Crystal	System	Method	Remark	Transition-state energy, E_TS, with the bare neutral site and H2O in the gas phase as the energy zero [eV]	Final-state energy, E_FS, with the bare neutral site and H2O in the gas phase as the energy zero [eV]
V_O near the SiO2/Si(001) interface, model 3	0.9 Å into the Si from interface 1, total charge 0, reaction: Si-Si + H2O → Si-OH + H-Si	HSE06	one path at one site in one model; the bonds that change differ from those named; not checked against measurements	0.44	-0.96